crystal  space group  system  functional  remark  γ_surf [J m⁻²]
Al₃Si₉O₃N₁₃  P6₃/m  (101̄0) facet  r2SCAN meta-GGA  -  2.12
Zr₃CuAu₅  I4mm  (0 0 1) facet  r2SCAN meta-GGA  -  1.62
CsSnSb  Pnma  (0 0 1) facet  r2SCAN meta-GGA  -  0.13
NbVO₅  P4  (1 1 0) facet  r²SCAN+rVV10  -  1.01
perovskite PrScO₃  -  (1 0 0) facet  r2SCAN meta-GGA  -  1.34
In₂Te  P4/nmm  (1 1 2) facet  r²SCAN+rVV10  -  0.34
Cs₂HgSiTe₄  I4̄2m  (1 0 1) facet  r²SCAN+rVV10  -  0.34
NiCu2ZnGa  I4mm  (112) surface, no spin  r2SCAN meta-GGA  -  1.48
RuIr2ZnGa2Ge2  Pnn2  (013) surface  r2SCAN meta-GGA  may be polar  1.57
Sc₃Ni₂AuSnSb₂  P3m1  (101̄1) facet, spin-paired calculation  r2SCAN meta-GGA  may be polar  1.51
PtAlSi  F4̄3m  (1 1 1) facet  r2SCAN meta-GGA  -  1.28
CdZnTe₂  I4̄2d  (1 1 0) facet  r²SCAN+rVV10  -  0.40
WO₃  P2₁/c  (1 0 0) facet  r2SCAN meta-GGA  may be polar  2.27
HfGeBr₄Cl₂  P1  (0 1 0) facet  r2SCAN meta-GGA  -  0.10
AgCdTiNbO6  R3  (01-15) surface  r2SCAN meta-GGA  -  1.00
LiNbO₂F₂  P2₁  (2 0 1̄) facet  r2SCAN meta-GGA  -  0.64
Cu2AuVSe4  P-42m  (112) surface  r2SCAN meta-GGA  may be polar  0.54
HfTiNi₂Ge₂  P4̄m2  (1 1 2) facet, spin-paired calculation  r2SCAN meta-GGA  -  2.36
Dy12Pb4B3C  Im-3m  (100) surface  r2SCAN meta-GGA  -  1.10
LuCuZn₂Te₄  R3m  (112̄0) facet  r²SCAN+rVV10  -  0.57
Ra2SiO4  C2/m  (100) surface  r2SCAN meta-GGA  -  0.35
NaSrCu₂Sb₂  P3̄m1  (101̄2) facet  r²SCAN+rVV10  perhaps lowered by a distortion  0.62
Li₂CuTaSe₄  P4̄2m  (1 0 0) facet  r2SCAN meta-GGA  -  0.24
Mg4B6O12S  I-43m  (211) surface  r2SCAN meta-GGA  -  1.30
Re₃OsN  P6₃mc  (0001) facet  GGA-PBEsol  -  1.66
YRe₂SiC  Cmcm  (1 1 0) facet  r2SCAN meta-GGA  -  2.23
MnCoSi₄  Cmce  (1 1 0) facet, spin-paired calculation  r2SCAN meta-GGA  -  1.78
Li₃BaYCd₂Sb₄  P3m1  (011̄3) facet  r2SCAN meta-GGA  -  0.47
InPaO₃  Pm3̄m  (1 0 0) facet  r2SCAN meta-GGA  -  0.56
YbCo₂Al₉  P6/mmm  (101̄0) facet, spin-paired calculation  r2SCAN meta-GGA  -  1.35
Cs₃Al₃OSe₄S  P2₁/c  (1 0 0) facet  r2SCAN meta-GGA  -  0.10
Ag₂Mg₂CdTe₄  P3̄m1  (101̄3) facet  r²SCAN+rVV10  -  0.45